Simulation summary

GaAl<sub>3</sub>O<sub>6</sub> (space group #148), ε_[11-20] = +1%, uniaxial; DFT (PBE); a-axis length: 4.873 Å; lattice parameter c: 26.47 Å; volumetric mass density: 4.485 g/cc; avg. NN distance r<sub>NN</sub>: 1.885 Å; shortest Al nearest-neighbour distance: 1.875 Å; first-shell Al bond distance (max.): 2.039 Å
SrCaFeTaO<sub>6</sub> (space group #216); r2SCAN meta-GGA; net spin moment: 0.50 μB/atom
Ge2N2O (space group Cc), +1% uniaxial strain along [010]; HSE03; calculated E<sub>gap</sub>: 3.76 eV
GaAlAsSb (space group #156), ε_[0001] = +1.6%, uniaxial; r2SCAN meta-GGA (remark: without LO-TO splitting); highest optical phonon frequency at Γ: 323 cm^-1